DFT results

NHNH adsorbed on Rh(111); detailed balance with unit sticking on optB88-vdW//rev-vdW-DF2 (remark: the same calculation in rev-vdW-DF2 missed its lab check on binding energies); log10 of the rate constant for desorption in s⁻¹ at 200 °C -2.9; log10 of the rate constant for desorption in s⁻¹ at 300 °C 0.5; log10 of the rate constant for desorption in s⁻¹ at 400 °C 2.9